Formula & Space group & Functional & Result \\
\hline
Ca3B6O11(OH)2 & P-1 & r2SCAN & shortest H–O bond length 0.97 Å; shortest B–O bond length 1.34 Å; shortest Ca–O bond length 2.28 Å \\
Ba2GeSi & Amm2 & r2SCAN & Ba 5d PDOS at E$_F$ (states/eV/Ba atom) 0.46; Ge 4s PDOS at E$_F$ (states/eV/Ge atom) 0.020; Ge 4p PDOS at E$_F$ (states/eV/Ge atom) 0.16; Si 3p PDOS at E$_F$ (states/eV/Si atom) 0.19 \\